[rev-vdW-DF2] zinc-blende GaSb [F-43m]: volume = 29.4 Å³/atom
[PET-MAD-S 1.6 (machine-learned potential)] Ga₂S₂Te [I4₁md, No. 109]: volume = 25.9 Å³/atom
[GGA-PBEsol] Cs₂Sr₂PBi [P4mm, No. 99]: volume = 42.6 Å³/atom
[SevenNet-l3i5 (machine-learned potential)] Li₃Lu₃ZnAg₂ [P-6, No. 174]: volume = 20.6 Å³/atom